{"compound": "t-ZrO2 (110) slab in vacuum (P42/nmc, 4 cation layers)", "system": "each surface loses 2 O per 26 Å² cell and gains 2 F per O lost, hkl referred to a 3.6 × 3.6 × 5.2 Å cell", "method": "HSE06 on r2SCAN+rVV10 geometries", "remark": "not checked against measurements", "energy of the crystal that it was cut from relative to the bulk monoclinic (P21/c) phase [meV per cation]": 95.3}
{"compound": "t-Hf0.5Zr0.5O2 (101) slab in vacuum (P42/nmc, 3 cation layers)", "system": "hkl for a 3.6 × 3.6 × 5.2 Å cell, Hf/Zr planes alternating, 4 × (O → 2 F) per face per 45 Å²", "method": "HSE06 on r2SCAN+rVV10 geometries", "remark": "not checked against measurements", "energy of the crystal that it was cut from relative to the bulk monoclinic (P21/c) phase [meV per cation]": 124.8}
{"compound": "unsupported (011) nanosheet comprising 8 cationic layers of orthorhombic Pca21-HfO2", "system": "polar axis along c, 3 NH3 adsorbed on each surface per 37 Å² cell", "method": "r2SCAN on r2SCAN+rVV10 geometries", "remark": "not checked against measurements", "energy of the crystal that it was cut from relative to the bulk monoclinic (P21/c) phase [meV per cation]": 61.7}